aqueous hydrolysis of the silicon–nitrogen bond by H2O in silicon nitride modeled as the Si(OH)3-NHSiH3 cluster, model with 3 extra explicit waters, reacting associatively in pure water
functional: ωB97M-V/C-PCM//B3LYP-D4
remark: this method missed its lab check; the change with temperature is unreliable; ωB97M-V's Si-N barriers are far below those from measured etch rates
decadic logarithm of the Eyring–Polanyi rate per bond in s⁻¹ at 80 °C in neat water: -1.7
decadic logarithm of the Eyring–Polanyi rate per bond in s⁻¹ at 160 °C in neat water: -0.7